DFT results

Q: What does r²SCAN give for tetragonal Pd-Cu compound Pd3Cu2 in I4/mmm?
A: The volumetric mass density is 10.90 g/cm3, the average nearest-neighbour interatomic distance is 2.612 angstrom and the avg. distance from Pd to its 12 NNs is 2.699 angstrom.

Task: estimate the r²SCAN result for rhombohedral Pb3SrNaB3N6 in R-3m.
Answer: volumetric mass density 6.513 g/cm3, average nearest-neighbour interatomic distance 1.814 angstrom, unit cell dimension a 10.71 angstrom, unit cell dimension c 6.529 angstrom, avg. distance from Sr to its 6 NNs 2.686 angstrom and avg. distance from Pb to its 6 NNs 2.746 angstrom

Q: What does HSE06+D3 give for HfZrS4 in P2/m?
A: The volumetric mass density is 4.691 g/cm3, the average nearest-neighbour interatomic distance is 2.537 angstrom, the avg. distance from Hf to its 6 NNs is 2.535 angstrom and the avg. distance from Zr to its 6 NNs is 2.554 angstrom.

Task: estimate the HSE result for tetragonal InK4Br4Cl in I4/m.
Answer: volumetric mass density 2.866 g/cm3, average nearest-neighbour interatomic distance 3.264 angstrom, unit cell dimension a 10.46 angstrom, unit cell dimension c 6.629 angstrom, avg. distance from Br to its 6 NNs 3.327 angstrom and avg. distance from Cl to its 6 NNs 3.249 angstrom

Task: estimate the r²SCAN result for monoclinic Cr-Ru-Pt compound CrRu3Pt2 in Pm.
Answer: volumetric mass density 15.01 g/cm3, average nearest-neighbour interatomic distance 2.648 angstrom, unit cell dimension a 4.696 angstrom, unit-cell parameter b 4.304 angstrom, unit cell dimension c 4.707 angstrom and β angle of the conventional unit cell 119.9 deg

Q: What does HSE give for tetragonal Sr2Ba2SO3 in I4/mmm?
A: The volumetric mass density is 4.849 g/cm3, the average nearest-neighbour interatomic distance is 2.628 angstrom, the unit cell dimension a is 5.808 angstrom, the unit cell dimension c is 10.76 angstrom, the avg. distance from O to its 6 NNs is 2.811 angstrom and the avg. distance from S to its 6 NNs is 2.911 angstrom.

Task: estimate the r²SCAN result for tetragonal TaCs2Br4I2 in I4/mmm.
Answer: volumetric mass density 4.867 g/cm3, average nearest-neighbour interatomic distance 2.926 angstrom, unit cell dimension a 7.930 angstrom, unit cell dimension c 11.07 angstrom and mean Br NN distance 2.567 angstrom

Q: What does r²SCAN give for monoclinic Al3CuNiPdZrHf2 in Pm?
A: The volumetric mass density is 8.523 g/cm3, the average nearest-neighbour interatomic distance is 2.584 angstrom, the unit cell dimension a is 6.584 angstrom, the unit-cell parameter b is 3.905 angstrom, the unit cell dimension c is 6.616 angstrom and the β angle of the conventional unit cell is 119.8 deg.